## perovskite BaZrO3 with 1 Bi_Ba and 1 Li_Ba substitutions in 8 formula units, lowest-energy configuration found, relaxed to zero stress, space group P4mm
r²SCAN+rVV10 results
remark: not checked against measurements
mean Zr–X distance (X = bonded atom): 2.097 Å
shortest nearest-neighbour bond length at Zr sites: 2.025 Å
effective coordination number of Zr: 5.9
maximum Zr displacement from the ideal position: 0.13 Å
maximum O displacement from the ideal position: 0.26 Å